Computed values

LaNiSb in P63/mmc | r2SCAN | magnetization M: 0.00 Bohr magnetons per atom